Q: What does DFT (PBEsol) give for a (101̄0) slab of cobalt(II) oxide (CoO) (P6₃mc) (d_slab = 7.0 Å) (remark: not the ground state)?
A: The magnetic moment is 1.18 μ_B/atom.

Task: estimate the DFT (r2SCAN) result for a (1 1 0) slab of MnRhNiGa (F4̄3m) (d_slab = 6.2 Å).
Answer: magnetic moment 1.19 μ_B/atom

Task: estimate the DFT (PBEsol) result for a film, in (101) orientation, of Sc₃Ru₂Pt (~12 Å thick ({310} of the parent cubic lattice), outermost Ru replaced by Fe).
Answer: magnetic moment 0.20 μ_B/atom

Q: What does DFT-LDA give for a nanosheet of TaV₃Te₈ (R3̄m) (2 ML)?
A: The magnetic moment is 0.33 μ_B/atom.

Task: estimate the r2SCAN+rVV10 result for Mn₂ClI₅ (Amm2).
Answer: magnetic moment 1.00 μ_B/atom

Q: What does DFT (PBEsol) give for a (1 1 0) slab of Fe₄CoPt₂Ni (P4mm) (d_slab = 9.4 Å)?
A: The magnetic moment is 1.83 μ_B/atom.

Task: estimate the DFT (PBEsol) result for a (1 1 0) slab of Ti₃Co₂Cu (P4/mmm) (d_slab = 4.2 Å).
Answer: magnetic moment 0.00 μ_B/atom

Q: What does hybrid DFT (HSE06) give for a (1 0 0) slab of double perovskite SFMO (I4/m) (d_slab = 5.5 Å)?
A: The magnetic moment is 0.40 μ_B/atom.

Q: What does HSE12s give for the (100) surface of FeAuZn (P4/nmm) (11.8 Å film)?
A: The magnetic moment is 1.03 μ_B/atom.

Q: What does DFT-LDA give for MnCo4Al5 (P4/mmm)?
A: The magnetic moment is 0.19 μ_B/atom.

Q: What does hybrid DFT (HSE06) give for a (1 0 0) slab of tetragonal Heusler MnRh₂Sb (d_slab = 6.1 Å)?
A: The magnetic moment is 1.12 μ_B/atom.

Q: What does DFT (r2SCAN) give for a (1 1 0) slab of Ta₂WMn (Fm3̄m) (d_slab = 8.8 Å)?
A: The magnetic moment is 0.37 μ_B/atom.

Task: estimate the DFT (r2SCAN) result for a (1 1 0) slab of Co₃Zn (P4/mmm) (d_slab = 8.9 Å).
Answer: magnetic moment 1.31 μ_B/atom

Q: What does HSEsol give for a (112̄0) slab of Fe₂CoNi₃ (P3̄m1) (d_slab = 3.7 Å) (remark: doubtful: the cells may be in different spin or electronic states, so their differences needn't come from the stated change)?
A: The magnetic moment is 1.84 μ_B/atom.

Q: What does DFT (PBEsol) give for a film, in (100) orientation, of Rb₃NiO₂ (thickness ~9 Å, Cs replacing the outermost Rb atoms)?
A: The magnetic moment is 0.17 μ_B/atom.

Q: What does hybrid DFT (HSE06) give for a (0 1 0) slab of Fe₂Hf₃Si₄ (C2/m) (d_slab = 7.8 Å)?
A: The magnetic moment is 0.52 μ_B/atom.

Task: estimate the v2-sregTM result for a (112̄0) slab of Mn₂AsSb (P6̄m2) (d_slab = 7.5 Å).
Answer: magnetic moment 1.78 μ_B/atom

Q: What does SOGGA give for a (1 0 1) slab of chromium nitride (CrN) (I4/m) (d_slab = 8.5 Å)?
A: The magnetic moment is 0.38 μ_B/atom.

Task: estimate the r2SCAN+rVV10 result for a (0 1 0) slab of Fe₂PtNi₄ (Cm) (d_slab = 5.1 Å).
Answer: magnetic moment 1.43 μ_B/atom

Task: estimate the hybrid DFT (HSE06) result for SmRuGe (P4/nmm).
Answer: magnetic moment 2.00 μ_B/atom

Task: estimate the DFT (PBEsol) result for a (1 0 0) slab of SrCrMn₂F₈ (Cmmm) (d_slab = 3.5 Å) (remark: not the ground state).
Answer: magnetic moment 1.10 μ_B/atom

Task: estimate the DFT (PBEsol) result for a (0 0 1) slab of FeCu₈ (I4/mmm) (d_slab = 5.3 Å) (remark: not the ground state).
Answer: magnetic moment 0.32 μ_B/atom

Q: What does optB86b-vdW give for L21 MnRh₂Al?
A: The magnetic moment is 1.02 μ_B/atom.

Task: estimate the PBEsol+SOC result for the (010) surface of MnCo2 (Cmcm) (6.3 Å film) (remark: doubtful).
Answer: magnetic moment 0.51 μ_B/atom

Q: What does mBEEF give for MnFeGe (Pmmn)?
A: The magnetic moment is 1.82 μ_B/atom.

Q: What does DFT (PBEsol) give for the (100) surface of YFe4Si2 (P42/mnm) (3.5 Å film)?
A: The magnetic moment is 0.97 μ_B/atom.

Q: What does DFT (PBEsol) give for RuPd₅Pt₃ (Imm2) (remark: doubtful)?
A: The magnetic moment is 0.29 μ_B/atom.

Q: What does DFT (r2SCAN) give for NaRuPb₂O₆ (P2₁/c)?
A: The magnetic moment is 0.14 μ_B/atom.

Task: estimate the hybrid DFT (HSE06) result for CoAu₅InSn (Pm).
Answer: magnetic moment 0.25 μ_B/atom

Task: estimate the HSE06+D3(BJ) result for a nanosheet of VPt₂SSe₅ (Cm) (number of layers: 1).
Answer: magnetic moment 0.11 μ_B/atom

Task: estimate the r2SCAN+rVV10 result for Cr₃Au₅ (Cmmm) (remark: not the ground state).
Answer: magnetic moment 1.60 μ_B/atom

Task: estimate the HSE12 result for a (0 1 0) slab of MnFe₂Co₈Ni (Cmm2) (d_slab = 5.2 Å).
Answer: magnetic moment 2.25 μ_B/atom